{"compound": "amorphous InGaZnO4 generated with a cooling rate of 270 K/ps", "system": "O atom (bonded to 1 In, 2 Ga and 1 Zn; to 1 In, 1 Ga and 1 Zn without the defect; 2.36 Å from the defect) at an O vacancy holding two H (charge +2; as one H on metal and a hydroxyl; the missing O was bonded to 2 In, 1 Ga and 1 Zn; nearest metals Ga at 1.7 Å, Zn at 2.2 Å, In at 2.3 Å, In at 2.3 Å and In at 3.7 Å)", "method": "HSE06 on r2SCAN geometries", "remark": "such values missed their lab check; a learned potential made the glass; the sign means little, as η is near 1", "C_Q(¹⁷O) [MHz]": -1.46}
{"compound": "amorphous In-Ga-Zn oxide (In:Ga:Zn = 2:2:1)", "system": "O atom (bonded to 2 In and 2 Ga at 1.87 to 2.28 Å), defect-free, quenched sample 8", "method": "DFT-r2SCAN", "remark": "such values missed their lab check; a learned potential made the glass", "C_Q(¹⁷O) [MHz]": 2.54, "asymmetry parameter η of the electric field gradient tensor": 0.54}
{"compound": "amorphous In-Ga-Zn oxide (In:Ga:Zn = 1:3:6)", "system": "O atom (bonded to 1 Ga and 1 Zn; to 1 Ga and 2 Zn without the defect; 1.53 Å from the defect) at interstitial H (charge +1; as a hydroxyl; nearest metals Zn at 2.5 Å, Zn at 2.7 Å, In at 2.7 Å, Zn at 2.7 Å and Ga at 2.8 Å)", "method": "LAK on r2SCAN geometries", "remark": "such values missed their lab check; a learned potential made the glass; includes a lasting rearrangement of the glass; the sign means little, as η is near 1", "C_Q(¹⁷O) [MHz]": 3.89}
{"compound": "amorphous phase of In-Ga-Zn-O with 2:1:1 cation stoichiometry", "system": "O atom (bonded to 2 Ga and 1 Zn at 1.79 to 2.00 Å), quenched, defect-free, sample ID 7", "method": "r2SCAN with semicore states", "remark": "such values missed their lab check; a learned potential made the glass", "C_Q(¹⁷O) [MHz]": 3.71}